First-principles data

formula; space group; theory; result
Cu(NH3)2CO3; No. 14; r2SCAN+U+rVV10; "n(Cu 3d) per atom summed over filled states 9.3; normalized first moment of the occupied Cu 3d projected density of states about the VBM -3.32 eV; n(C 2p) per atom summed over filled states 1.4; normalized first moment of the occupied C 2p projected density of states about the VBM -6.32 eV; n(O 2p) per atom summed over filled states 4.8; normalized first moment of the occupied O 2p projected density of states about the VBM -3.56 eV"
Ag3TeS; No. 148; r2SCAN meta-GGA; "n(Ag 4d) per atom summed over filled states 9.8; DOS-weighted average of E − EF over occupied Ag 4d states -3.97 eV; n(Te 5s) per atom summed over filled states 1.9; DOS-weighted average of E − EF over occupied Te 5s states -11.00 eV; n(Te 5p) per atom summed over filled states 4.6; DOS-weighted average of E − EF over occupied Te 5p states -2.32 eV"
Sr3Bi2V3O14; No. 2; r2SCAN meta-GGA; "n(Bi 6s) per atom summed over filled states 1.6; DOS-weighted average of E − EF over occupied Bi 6s states -8.26 eV; n(Bi 6p) per atom summed over filled states 1.3; DOS-weighted average of E − EF over occupied Bi 6p states -3.80 eV; n(V 3d) per atom summed over filled states 3.0; DOS-weighted average of E − EF over occupied V 3d states -3.39 eV"
LaRhSb; I41md; r2SCAN+rVV10; "n(Sb 5s) per atom summed over filled states 1.5; DOS-weighted average of E − EF over occupied Sb 5s states -9.62 eV; n(Sb 5p) per atom summed over filled states 3.5; DOS-weighted average of E − EF over occupied Sb 5p states -2.93 eV"
Ba2InGa3Al4; No. 115; r2SCAN meta-GGA; "n(Ga 4s) per atom summed over filled states 1.1; DOS-weighted average of E − EF over occupied Ga 4s states -6.56 eV; n(Ga 4p) per atom summed over filled states 2.5; DOS-weighted average of E − EF over occupied Ga 4p states -2.86 eV; n(Al 3p) per atom summed over filled states 2.2; DOS-weighted average of E − EF over occupied Al 3p states -3.29 eV"
Nb3C2S; No. 194; r2SCAN meta-GGA; "n(Nb 4d) per atom summed over filled states 4.0; DOS-weighted average of E − EF over occupied Nb 4d states -4.20 eV; n(C 2p) per atom summed over filled states 3.2; DOS-weighted average of E − EF over occupied C 2p states -4.69 eV; n(S 3p) per atom summed over filled states 4.4; DOS-weighted average of E − EF over occupied S 3p states -5.85 eV"
Sr6P3S; No. 14; r2SCAN+rVV10; "n(P 3p) per atom summed over filled states 4.9; DOS-weighted average of E − EF over occupied P 3p states -2.25 eV; n(S 3p) per atom summed over filled states 5.4; DOS-weighted average of E − EF over occupied S 3p states -4.31 eV"
Y4PdIn; No. 216; r2SCAN meta-GGA; "n(In 5p) per atom summed over filled states 2.5; DOS-weighted average of E − EF over occupied In 5p states -2.03 eV"